| formula | symmetry | functional | remark | ΔEf [eV per atom] |
|---|---|---|---|---|
| vanadium titanium rhenium sulfide V2TiReS8 | Pmm2, #25 | rVV10 | - | -1.00 |
| Pd2InAl intermetallic | Fm-3m, #225 | BEEF-vdW | doubtful: it includes the strain energy of another functional's geometry | -0.57 |
| B19 VPt | Pmma, #51 | LAK | - | -0.59 |
| rubidium zinc chloride Rb2ZnCl4 | I4/mmm, #139 | LDA | - | -1.81 |
| AgNi intermetallic | Pm-3m, #221 | GGA-PBEsol | - | 0.31 |
| Sr4ZnAu intermetallic | P4/mmm, #123 | GGA-PBEsol | - | -0.21 |
| KAsTe2 | R3m, #160 | TPSS | - | -0.42 |
| Cu2CdPbS2Se2 | C2, #5 | PET-OMAD-S (machine-learned potential) | - | -0.30 |
| lithium cadmium titanium carbide Li2CdTi6C3 | Cm, #8 | vdW-DF-C09 | doubtful: it includes the strain energy of another functional's geometry | -0.50 |
| W2CrSi2C5 | P3m1, #156 | BLYP | doubtful: it includes the strain energy of another functional's geometry | 0.18 |
| Ta2MoPt intermetallic | Fm-3m, #225 | GGA-PBEsol | - | -0.27 |
| Au3Ag2In intermetallic | P-6m2, #187 | r²SCAN | doubtful: it includes the strain energy of another functional's geometry | 0.02 |
| SrMg3Ge2 | Pn-3m | r²SCAN | - | -0.24 |
| BS | Fmm2, #42 | RPA@r2SCAN | - | -0.59 |
| BaAgAl3 intermetallic | I4mm, #107 | PET-OMAD-S (machine-learned potential) | - | -0.25 |
| W2Mo2Te5Se3 | Pm, #6 | LDA | doubtful: it includes the strain energy of another functional's geometry | -0.35 |